Computed values

Pt-In compound Pt3In in I4/mmm
functional: DFT-r2SCAN
shear modulus: 53.0 GPa
elastic modulus (E): 147 GPa
Poisson's ratio ν: 0.39
ρ: 17.9 g/cm^3
modulus of hydrostatic compression: 215 GPa
universal anisotropy factor A_U: 0.91
experiment: Pt3In (yixunite, Pm-3m): density 18.33 g/cm³ (given as specific gravity)